{"formula": "TlNb(AsO4)2", "sg": "P-3m1", "xc": "r2SCAN + spin-orbit coupling", "spin splitting ΔE_VB [meV]": 0.00, "coefficient α of the SOC-induced valence-band spin splitting [eV Å]": 0.00, "conduction-electron spin splitting [meV]": 0.00, "coefficient α of the linear-in-k spin splitting in the conduction band [eV Å]": 0.00}
{"formula": "Rb3PaSe8", "sg": "I-42m", "xc": "r2SCAN + spin-orbit coupling", "spin splitting ΔE_VB [meV]": 0.00, "conduction-electron spin splitting [meV]": 23, "coefficient α of the linear-in-k spin splitting in the conduction band [eV Å]": 0.13}
{"formula": "BiTlCs2F6", "sg": "Fm-3m", "xc": "r2SCAN + spin-orbit coupling", "spin splitting ΔE_VB [meV]": 0.00, "coefficient α of the SOC-induced valence-band spin splitting [eV Å]": 0.00, "conduction-electron spin splitting [meV]": 0.00, "coefficient α of the linear-in-k spin splitting in the conduction band [eV Å]": 0.00}
{"formula": "C12H10I3N2Sb", "sg": "P-1", "xc": "r2SCAN + spin-orbit coupling", "spin splitting ΔE_VB [meV]": 0.00, "coefficient α of the SOC-induced valence-band spin splitting [eV Å]": 0.00, "conduction-electron spin splitting [meV]": 0.00, "coefficient α of the linear-in-k spin splitting in the conduction band [eV Å]": 0.00}